Computed values

formula	method	remark	material density [g/cc]	elastic modulus (E) [GPa]	average CN	mean bond length [Å]	ΔE_form [eV per atom]
a-Ge₁₁Sb₄₃Te₂₁Se₂₅ (at.%)	r²SCAN+rVV10	a learned potential made the glass	5.597	24.469	2.787	2.743	-0.036